Within r2SCAN ΔSCF on r2SCAN+rVV10 geometries, a C atom (bonded to 3 H and Si; C-Si 1.85 Å; one of 2 alike) of intact adsorbed SiMe3(OMe) on bare (0001) surface of α-Al2O3 (adsorbed at a surface density of 0.73 × 10¹⁴ per cm²) (remark: not checked against measurements; at best metastable, as a reacted form is lower) is found to have a shift of the C 1s binding energy relative to C bonded to 3 H and Si in gaseous SiMe3(OMe) of -0.29 eV.
Br migration by the interstitial mechanism in OsAl (Pm-3m) was studied in r2SCAN + harmonic transition-state theory (remark: not checked against measurements; the small cell strains the interstitial, raising its energy; the small cell strains the saddle, raising its energy; most of the impurity would be trapped at vacancies, so a measured diffusivity would be lower), where its log₁₀ D (D in m²/s) at 100 °C equals -20.2, its log₁₀ D (D in m²/s) at 400 °C equals -14.1, its log₁₀ D (D in m²/s) at 800 °C equals -11.2, its Arrhenius activation energy E_a of diffusion at 400 °C equals 1.02 eV and its log10 D_0 (D_0 in m²/s, T = 400 °C) equals -6.4.
The band of the antisymmetric N-H stretch of NH2 bonded to Hf (the lower in wavenumber of 2 such; one mode per cell) at the reacting site after the step N-HfCl2(NH2)* + NH3 → N-HfCl(NH2)2* + HCl (earlier: HfCl4 binds at N-H and loses Cl as HCl, then NH3 replaces the grafted group's Cl with NH2, releasing HCl) on β-Si3N4(0001) covered with NH2 (6.0 nm⁻²) and NH (6.0 nm⁻²) (1.5 nm² supercell) was studied in rev-vdW-DF2 (remark: not checked against measurements; the product may have lower forms), where its integrated IR absorption intensity per cell, polarised along the surface normal equals 0.2 km/mol.
the tetragonal polymorph of Hf0.75Zr0.25O2 (P42/nmc) with germanium replacing 3.12% of the host cations (cell and ions relaxed to zero stress, single Hf23Zr8GeO64 SQS cell) was studied in r2SCAN+rVV10, where its ρ equals 9.310 g/cm3 and its effective polar phonon frequency ω_eff equals 172 cm⁻¹.
The band of the Si-O stretch of O bonded to Hf and Si (mixed with the symmetric Hf-O stretch of O bonded to Hf and Si; the higher in wavenumber of 2 such; one mode per cell) at the reacting site after the step O-H* + O-HfCl3* → (O)2HfCl2* + HCl (earlier: HfCl4 binds at O-H and loses Cl as HCl) on Si(100)-2×1 saturated with one OH and one H per dimer (OH groups aligned on one side of the row) (1.2 nm² supercell) was studied in r2SCAN+rVV10 (remark: the product may have lower forms), where its average bond length for the stretching mode equals 1.670 angstrom, its interatomic force constant along the bond axis, from the Cartesian Hessian equals 20.0 eV/Å² and its fraction of the band's vibrational character from the assigned motion equals 67 %.
An O atom (bonded to 3 In and 1 Ga; 3.25 Å from the defect) at an O vacancy (charge +2; the missing O was bonded to 3 In; nearest metals In at 1.8 Å, In at 2.1 Å, In at 2.5 Å, In at 3.3 Å and Ga at 3.3 Å) in amorphous In-Ga oxide (In:Ga = 2:1) was studied in r²SCAN (remark: such values missed their lab check; a learned potential made the glass; includes a lasting rearrangement of the glass), where its ¹⁷O QCC (C_Q) equals -1.80 MHz and its quadrupolar asymmetry parameter η_Q equals 0.48.
An As atom (bonded to 1 As at 2.48 Å, 2 Ga at 2.49 to 2.57 Å and 1 Al at 2.72 Å; 2.5 Å from the defect's centre; 0.9 Å into the GaAs from the interface) at an As dangling bond (backed by two Ga and one Al) (charge +1; 1.0 Å into the GaAs from the interface) in a stack of Al2O3 on GaAs(001) (As-term.) was studied in r2SCAN ΔSCF on HSE06 geometries (remark: atoms' shifts narrowly missed their lab check; one small model of the interface), where its ΔBE(As 3d) vs. the interior average of defect-free GaAs equals 0.54 eV.
Within harmonic transition-state theory on RPBE//rev-vdW-DF2, the reaction SiH2I2* → SiHI2* + H* on Si-terminated MnP-type RhSi(011) (axes b < a < c) precovered with 10.1 F per nm² (1.58 nm² cell) (remark: the layer has a lower arrangement that the search missed; the barrier may be too high, as the path starts above the reactants' lowest state; the surface itself rearranges; counts from the reactant's rearranged layer; the top may be too high, as its layer is in a higher form than the reactant's; may include a further rebuilding of the surface) is found to have a log10(s_r) at 300 °C, with s_r the reactive sticking coefficient without blocking by the layer of -26.2.
S migration by the vacancy mechanism in MgO (Fm-3m) (path: the lowest for long-range travel, on O's site, paired with a vacancy of O, charge 0) was studied in r²SCAN (remark: not checked against measurements), where its activation energy for migration equals 4.99 eV.
single Nb atom on freestanding GaSe monolayer with one Se vacancy in the top Se layer was studied in RPBE on r2SCAN+rVV10 geometries (remark: the same calculation in r2SCAN+rVV10 missed its lab check), where its depth of the deepest binding site below the free-atom energy (positive if bound) equals 5.23 eV, its saddle-point energy for passing through, measured from the free-atom limit equals -1.71 eV, its most favorable site energy, adatom on the perfect sheet as reference equals -4.17 eV and its transition-state energy for passing through the sheet, relative to an adatom on the pristine sheet equals -0.65 eV.
indium replacing one tantalum atom 0.6 Å below the nitrogen-terminated (10-11) face of ε-phase TaN (relaxed In position: off-site) was studied in rev-vdW-DF2 (remark: this method missed its lab check on pure metals), where its energy change on replacing one tantalum atom with indium drawn from gaseous InH3 less 3/2 H2, the removed atom going to solid tantalum equals -0.87 eV.
Within harmonic transition-state theory on r2SCAN+rVV10//rev-vdW-DF2, the surface reaction AlH(CH3)2(a) → AlH(CH3)(a) + CH3(a) on Al-terminated θ-CuAl2(001) in the presence of preadsorbed Cl (9.6 atoms nm⁻²) (1.46 nm² surface supercell) (remark: the same calculation in rev-vdW-DF2 missed its lab check on clean surfaces' barriers; the surface itself rearranges; the layer rearranges into a higher form than its reference, and a lower one may exist; the layer has a lower arrangement that the search missed; the barrier may be too high, as the path starts above the reactants' lowest state; may include a further rebuilding of the surface) is found to have a log10 k_f(200 °C) in s⁻¹ of -2.7, a log10 k_f(300 °C) in s⁻¹ of -0.3 and a log10 k_f(400 °C) in s⁻¹ of 1.4.